First-principles data

a thermal average over PBEsol's bands (fitted to HSE06's) run on cubic GeSi4S6 in F-43m, carriers: both finished: electrons' conductivity mass on HSE06's bands = 0.318 mₑ
a thermal average over PBEsol's bands (fitted to HSE06's) run on orthorhombic AlCuS2 in Pmc21, carriers: electrons finished: electrons' conductivity mass on HSE06's bands = 0.280 mₑ
a thermal average over PBEsol's bands (fitted to HSE06's, with spin-orbit coupling) run on Th3P4-type Th3As4, carriers: electrons finished: electrons' conductivity mass on HSE06's bands = 0.325 mₑ
a thermal average over PBEsol's bands (fitted to HSE06's) run on α-TiNBr, carriers: electrons finished: electrons' conductivity mass on HSE06's bands = 0.508 mₑ
a thermal average over PBEsol's bands (fitted to HSE06's) run on 1T-GeS2 in P-3m1, carriers: electrons finished: electrons' conductivity mass on HSE06's bands = 0.384 mₑ
a thermal average over PBEsol's bands (fitted to HSE06's) run on trigonal GaInCu2O4 in P-3m1 finished: electrons' conductivity mass on HSE06's bands = 0.459 mₑ
a thermal average over PBEsol's bands (fitted to HSE06's) run on GaInO3 II finished: electrons' conductivity mass on HSE06's bands = 0.246 mₑ
a thermal average over PBEsol's bands (fitted to HSE06's) run on cubic ordered Hg0.25Zn0.75S in P-43m, carriers: electrons finished: electrons' conductivity mass on HSE06's bands = 0.188 mₑ
a thermal average over PBEsol's bands (fitted to HSE06's, with spin-orbit coupling) run on 3R-MoSe2 in R3m, carriers: electrons finished: electrons' conductivity mass on HSE06's bands = 0.629 mₑ
a thermal average over PBEsol's bands (fitted to HSE06's, with spin-orbit coupling) run on rhombohedral AlBePTe in R3m, carriers: electrons finished: electrons' conductivity mass on HSE06's bands = 0.356 mₑ
a thermal average over PBEsol's bands (fitted to HSE06's, with spin-orbit coupling) run on CuBS2 in I-42d, carriers: electrons finished: electrons' conductivity mass on HSE06's bands = 0.426 mₑ
a thermal average over PBEsol's bands (fitted to HSE06's) run on HgZn3BeSe5 in P1, carriers: electrons finished: electrons' conductivity mass on HSE06's bands = 0.158 mₑ